At the r2SCAN with spin–orbit coupling level, SrPdP (Pmc2₁) shows an electronic band gap at the r2SCAN+SOC level of 0.00 eV.